Within derived from the RPA on the spins' coupling (on r2SCAN+U's orbitals), Ba2 Cu2 F12 V1 [P-1, No. 2] (remark: too small to rank the orders) is found to have a lead of the best antiparallel order over parallel spins by the RPA of 4 meV per magnetic atom.